First-principles data

MgTiIr₂ (P4/mmm, #123), 193Ir Mössbauer spectrum | r2SCAN | Ir quadrupole splitting: -1.00 mm/s | iridium electric field gradient (V_zz): -6.47 ×10²¹ V/m² | asymmetry parameter of the electric field gradient at Ir: 0.00
HfNiAu (Cmcm, #63), 197Au Mössbauer spectrum | r2SCAN | Au quadrupole splitting: -1.89 mm/s | gold electric field gradient (V_zz): -17.7 ×10²¹ V/m² | asymmetry parameter of the electric field gradient at Au: 0.23
Ag₁₄AuBi (Amm2, #38), 197Au Mössbauer spectrum | r2SCAN | Au quadrupole splitting: -0.74 mm/s | gold electric field gradient (V_zz): -6.91 ×10²¹ V/m² | asymmetry parameter of the electric field gradient at Au: 0.24
Hf₃Zr₃IrSb₂ (P-62m, #189), 193Ir Mössbauer spectrum | r2SCAN | Ir quadrupole splitting: 6.53 mm/s | iridium electric field gradient (V_zz): 42.4 ×10²¹ V/m² | asymmetry parameter of the electric field gradient at Ir: 0.00
Zr₆AuSb₂ (P-62m, #189), 197Au Mössbauer spectrum | r2SCAN | Au quadrupole splitting: 1.17 mm/s | gold electric field gradient (V_zz): 11.0 ×10²¹ V/m² | asymmetry parameter of the electric field gradient at Au: 0.00
ScAuZn (P-6m2, #187), 197Au Mössbauer spectrum | r2SCAN | Au quadrupole splitting: 3.89 mm/s | gold electric field gradient (V_zz): 36.7 ×10²¹ V/m² | asymmetry parameter of the electric field gradient at Au: 0.00
BaNiIrGe₂ (I-4m2, #119), 193Ir Mössbauer spectrum | r2SCAN | Ir quadrupole splitting: 0.56 mm/s | iridium electric field gradient (V_zz): 3.66 ×10²¹ V/m² | asymmetry parameter of the electric field gradient at Ir: 0.00
IrCuSn2 (P-3m1), 193Ir Mössbauer spectrum | r2SCAN | Ir quadrupole splitting: -2.58 mm/s | iridium electric field gradient (V_zz): -16.8 ×10²¹ V/m² | asymmetry parameter of the electric field gradient at Ir: 0.00
ScIr₂SiB (I4mm, #107), 193Ir Mössbauer spectrum | r2SCAN | Ir quadrupole splitting: 1.83 mm/s | iridium electric field gradient (V_zz): 11.5 ×10²¹ V/m² | asymmetry parameter of the electric field gradient at Ir: 0.47
Y₃IrSi₂ (Pnma, #62), 193Ir Mössbauer spectrum | r2SCAN | Ir quadrupole splitting: 6.18 mm/s | iridium electric field gradient (V_zz): 40.0 ×10²¹ V/m² | asymmetry parameter of the electric field gradient at Ir: 0.10
La₈Co₄Au (C2/m, #12), 197Au Mössbauer spectrum | r2SCAN | Au quadrupole splitting: -5.14 mm/s | gold electric field gradient (V_zz): -47.6 ×10²¹ V/m² | asymmetry parameter of the electric field gradient at Au: 0.34
Hf₂IrZn (P4/mmm, #123), 193Ir Mössbauer spectrum | r2SCAN | Ir quadrupole splitting: -2.51 mm/s | iridium electric field gradient (V_zz): -16.3 ×10²¹ V/m² | asymmetry parameter of the electric field gradient at Ir: 0.00
MgAu₂Ga₂ (P6₃/mmc, #194), 197Au Mössbauer spectrum | r2SCAN | Au quadrupole splitting: -0.17 mm/s
Sr₄IrZn (C2/c, #15), 193Ir Mössbauer spectrum | r2SCAN | Ir quadrupole splitting: -2.77 mm/s | iridium electric field gradient (V_zz): -17.9 ×10²¹ V/m² | asymmetry parameter of the electric field gradient at Ir: 0.02
IrCu₅Zn₆ (Cmmm, #65), 193Ir Mössbauer spectrum | r2SCAN | Ir quadrupole splitting: -0.75 mm/s | iridium electric field gradient (V_zz): -4.87 ×10²¹ V/m² | asymmetry parameter of the electric field gradient at Ir: 0.04
GeIrS₃ (P2₁/m, #11), 193Ir Mössbauer spectrum | r2SCAN+rVV10 | Ir quadrupole splitting: 1.54 mm/s | iridium electric field gradient (V_zz): 9.35 ×10²¹ V/m² | asymmetry parameter of the electric field gradient at Ir: 0.64
Sr₅IrAu (C2/c, #15), 193Ir Mössbauer spectrum | r2SCAN | Ir quadrupole splitting: 0.67 mm/s | iridium electric field gradient (V_zz): 3.77 ×10²¹ V/m² | asymmetry parameter of the electric field gradient at Ir: 0.96
SrMg3Au (P21/m), 197Au Mössbauer spectrum | r2SCAN | Au quadrupole splitting: -2.16 mm/s | gold electric field gradient (V_zz): -18.5 ×10²¹ V/m² | asymmetry parameter of the electric field gradient at Au: 0.81
Mg₄Pt₃Au (P4/mmm, #123), 197Au Mössbauer spectrum | r2SCAN | Au quadrupole splitting: 1.06 mm/s | gold electric field gradient (V_zz): 9.97 ×10²¹ V/m² | asymmetry parameter of the electric field gradient at Au: 0.00
Mg4IrAu2 (R-3m), 197Au Mössbauer spectrum | r2SCAN | Au quadrupole splitting: -0.57 mm/s | gold electric field gradient (V_zz): -5.42 ×10²¹ V/m² | asymmetry parameter of the electric field gradient at Au: 0.00
IrCuZn (C2/m, #12), 193Ir Mössbauer spectrum | r2SCAN | Ir quadrupole splitting: -1.57 mm/s | iridium electric field gradient (V_zz): -9.38 ×10²¹ V/m² | asymmetry parameter of the electric field gradient at Ir: 0.74
MgPdAuZn (Pmmm, #47), 197Au Mössbauer spectrum | r2SCAN | Au quadrupole splitting: 1.47 mm/s | gold electric field gradient (V_zz): 13.6 ×10²¹ V/m² | asymmetry parameter of the electric field gradient at Au: 0.33
Ba2Au4In2Ga (I4/mmm), 197Au Mössbauer spectrum | r2SCAN | Au quadrupole splitting: -3.00 mm/s | gold electric field gradient (V_zz): -27.9 ×10²¹ V/m² | asymmetry parameter of the electric field gradient at Au: 0.28
CaAu₆Zn₂ (P6/mmm, #191), 197Au Mössbauer spectrum | r2SCAN | Au quadrupole splitting: -2.45 mm/s | gold electric field gradient (V_zz): -22.8 ×10²¹ V/m² | asymmetry parameter of the electric field gradient at Au: 0.25